Calculated properties

| Formula | System | Method | Remark | Dopant segregation energy ΔE_seg from the slab centre (negative when favoured) [eV per Gd] |
|---|---|---|---|---|
| m-HfO2 (001) slab in vacuum (P21/c, 6 cation layers) | 2×1 cell, bare, doped with 2 Gd for Hf and 1 O vacancy per 53 Å² cell, dopants in the outermost cation layer | r2SCAN on r2SCAN+rVV10 geometries | the same calculation in r2SCAN+rVV10 missed its lab check; includes a lasting rearrangement of the host; the doped film is only metastable with the dopants in the middle | -1.116 |
| m-Hf0.5Zr0.5O2 (-111) slab in vacuum (P21/c, 6 cation layers) | Hf and Zr in alternate planes, bare, doped with 2 Gd for Hf and 1 O vacancy per 44 Å² cell, dopants in the outermost cation layer | PBEsol on r2SCAN+rVV10 geometries | the same calculation in r2SCAN+rVV10 missed its lab check | -1.078 |